Calculated properties

Calculations on CaPd5 (P6/mmm) (on the lattice of CaCu5) with DFT-PBE yield a density of states N(E) averaged over approximately EF ± 0.2 eV of 0.710 states/eV per atom, a modulus of rigidity (Hill average) of 96.72 GPa, a Young's modulus (Voigt–Reuss–Hill average) of 259.5 GPa, an elastic stiffness c11 of 339.7 GPa, an elastic stiffness c12 of 194.1 GPa and an elastic stiffness c13 of 230.3 GPa.